First-principles data

| formula | space group | case | method | remark | result |
|---|---|---|---|---|---|
| VRe | P21/m | sheared by +3% between the [010] and [100] axes | DFT (r2SCAN) | - | average nearest-neighbour interatomic distance 2.561 Å; shortest Re–neighbor distance in the first coordination shell 2.561 Å; longest Re–neighbour distance in the first coordination sphere 3.076 Å |
| Ni3In | P63/mmc | +4.5% biaxial strain in the (0001) plane, other dimensions held | DFT (PBEsol) | - | average nearest-neighbour interatomic distance 2.563 Å; shortest Ni–neighbor distance in the first coordination shell 2.516 Å; longest Ni–neighbour distance in the first coordination sphere 2.987 Å |
| HfCl4 | P2/c | (001)-plane biaxial strain: +2%, cell clamped out of plane | rev-vdW-DF2 | - | average nearest-neighbour interatomic distance 2.383 Å; shortest Cl–neighbor distance in the first coordination shell 2.314 Å; longest Cl–neighbour distance in the first coordination sphere 2.660 Å |
| CsK2RhO2 | I4/mmm | (001)-plane biaxial strain: +3%, cell clamped out of plane | hybrid DFT (HSE06) | - | average nearest-neighbour interatomic distance 2.402 Å; shortest Cs–neighbor distance in the first coordination shell 3.094 Å; longest Cs–neighbour distance in the first coordination sphere 3.094 Å |
| NbMoAs4 | P2/m | sheared by +2.25% between the [010] and [001] axes | DFT (r2SCAN) | - | average nearest-neighbour interatomic distance 2.570 Å; shortest Nb–neighbor distance in the first coordination shell 2.623 Å; longest Nb–neighbour distance in the first coordination sphere 3.376 Å |
| RuGaF6 | R-3 | - | DFT (r2SCAN) | doubtful: two programs disagree under PBEsol | average nearest-neighbour interatomic distance 1.906 Å |
| PS3F | Pc | (100)-plane biaxial strain: +3.6%, cell clamped out of plane | HSE06+D3 | - | average nearest-neighbour interatomic distance 1.816 Å; shortest S–neighbor distance in the first coordination shell 1.889 Å; longest S–neighbour distance in the first coordination sphere 2.119 Å |
| fcc Ar | Fm-3m | +1.6% biaxial strain in the (111) plane, other dimensions held | HSE06+D3 | - | average nearest-neighbour interatomic distance 3.939 Å; shortest Ar–neighbor distance in the first coordination shell 3.939 Å; longest Ar–neighbour distance in the first coordination sphere 3.981 Å |
| BePbPSb | Cc | in the BeSnPSb lattice | DFT (r2SCAN) | - | average nearest-neighbour interatomic distance 2.332 Å; mean bond length between the Pb site and its 4 nearest neighbours 2.741 Å |
| TaMnIr6 | P4/mmm | 120-degree spiral spin configuration | DFT (PBEsol) | - | average nearest-neighbour interatomic distance 2.689 Å |
| Ga7PAs6 | R3m | on the lattice of Al7PAs6 | DFT (r2SCAN) | - | average nearest-neighbour interatomic distance 2.436 Å; mean bond length between the Ga site and its 4 nearest neighbours 2.445 Å |
| Ga7AlSe5S3 | P3m1 | +6.75% shear strain between [1-100] and [11-20] | HSE06+D3 | - | average nearest-neighbour interatomic distance 2.385 Å; shortest Se–neighbor distance in the first coordination shell 2.406 Å; longest Se–neighbour distance in the first coordination sphere 2.459 Å |